{"compound": "RuTmSi", "space_group": "#62", "method": "r²SCAN", "r.m.s. amplitude of vibration of thulium parallel to the a axis at 298 K [Å]": 0.075, "rms vibrational amplitude of Tm in the b direction at 298 K [Å]": 0.073, "298 K rms displacement ⟨u_c²⟩^(1/2) of thulium atoms [Å]": 0.072, "r.m.s. amplitude of vibration of ruthenium parallel to the a axis at 298 K [Å]": 0.065, "rms vibrational amplitude of Ru in the b direction at 298 K [Å]": 0.065, "298 K rms displacement ⟨u_c²⟩^(1/2) of ruthenium atoms [Å]": 0.071}
{"compound": "MgBa2Sb2", "space_group": "#36", "method": "r2SCAN and r2SCAN+rVV10", "largest electro-optic tensor element r_ij [pm/V]": 2.08, "max. electro-optic FOM (n³r) [pm/V]": 53.8, "highest n³r normalized by the relative permittivity in the field direction [pm/V]": 3.63}
{"compound": "L12 Al3Hf", "method": "PBEsol with spin–orbit coupling", "electron–phonon coupling constant λ": 0.36, "percentage of the electron-phonon coupling constant λ from the three lowest branches [%]": 46, "superconducting transition temperature [K]": 0.16, "anisotropic superconducting transition temperature [K]": 0.19, "McMillan T_c [K]": 0.19, "superconducting transition temperature from the Allen–Dynes formula [K]": 0.19}
{"compound": "SnIn2Se", "space_group": "#122", "method": "r2SCAN+rVV10", "remark": "without LO-TO splitting", "ω_max(Γ) [cm^-1]": 198}
{"compound": "CoZnSrF6", "space_group": "#163", "method": "r2SCAN+U", "Sr-projected mean phonon frequency [cm^-1]": 137, "Zn-projected mean phonon frequency [cm^-1]": 192, "Co-projected mean phonon frequency [cm^-1]": 220, "F-projected mean phonon frequency [cm^-1]": 269}
{"compound": "CdSiN2", "space_group": "#33", "system": "valence-band holes", "method": "HSE06 with spin–orbit coupling", "absolute Seebeck coefficient S(T = 900 K) at doping level N = 1e+18 cm⁻³ [μV K⁻¹]": 751, "absolute Seebeck coefficient S(T = 900 K) at doping level N = 1e+19 cm⁻³ [μV K⁻¹]": 553, "absolute Seebeck coefficient S(T = 900 K) at doping level N = 1e+20 cm⁻³ [μV K⁻¹]": 356, "absolute Seebeck coefficient S(T = 900 K) at doping level N = 1e+21 cm⁻³ [μV K⁻¹]": 171}
{"compound": "Nb2Cs5S4Br9", "space_group": "#71", "system": "at 300 K", "method": "r2SCAN+rVV10", "force from third-order IFCs as % of that from second-order IFCs at classical thermal displacements": 20, "4ph percentage of the scattering rate of heat-carrying modes": 12, "percentage of lattice thermal conductivity from wave-like tunnelling": 20}
{"compound": "BaBr2O6", "space_group": "#43", "method": "r²SCAN", "remark": "without LO-TO splitting", "ω_max(Γ) [cm^-1]": 846}